Simulation summary

Compound  Symmetry  Case  Method  Remark  Result  experiment
As₃BiCu₄S₄  #6  (001) plane strained biaxially by -0.8%  DFT (PBEsol)  -  volume 19.8 Å³/atom  -
SiSn  #44  -  DFT (PBEsol)  -  shear modulus (Hill average) 34.71 GPa; Young's modulus (Hill average) 87.32 GPa; Poisson's ratio (Hill average) 0.258; Vickers hardness (empirical estimate) 5.241 GPa; longitudinal speed of sound in a polycrystal 4.836 km/s; transverse speed of sound in a polycrystal 2.762 km/s  -
Se₄TiZr  #10  (100) plane strained biaxially by -1.5%  PBE+D3(BJ)  -  computed band gap 0.00 eV  -
AlN₄Sc₃  #47  (100) plane strained biaxially by -0.75%  DFT (PBEsol)  -  volume 10.4 Å³/atom  -
AlGa₃O₆  #8  (100) plane strained biaxially by -0.5%  PBE+SOC  -  hole mass (harmonic mean over directions) 3.392 m_e  -
FeMnPt  #42  under uniaxial strain of -1.5% in the [001] direction  DFT (PBE)  doubtful: the cell may not be fully relaxed  volume 13.0 Å³/atom  -
AlGa₅N₆  #146  -2.4% equibiaxial strain in (0001), other strain components zero  HSE06@PBE  -  computed smallest direct gap 3.854 eV  -
AlAs₄Ga₃  #156  under uniaxial strain of +1.2% in the [0001] direction  PBE0  -  computed smallest direct gap 1.961 eV  Ga0.75Al0.25As (alloy, F-43m): band gap = 1.81 eV (film, 300 K, direct, reflectivity)
As₃Ga₅P₂  #44  -  r2SCAN meta-GGA  -  mean electron effective mass 0.08 m_e  -
Ti3Nb2VN6  Amm2  -  WC  -  density of states within about 0.4 eV of the Fermi level 0.464 states/eV per atom  -
Ag₃Cu₃In₂  #6  -  r2SCAN meta-GGA  doubtful: it includes the strain energy of another functional's geometry  formation energy 0.03 eV/atom  -
Al₃CNi₉  #123  -  DFT (PBEsol)  -  density of states within about 0.4 eV of the Fermi level 0.629 states/eV per atom  -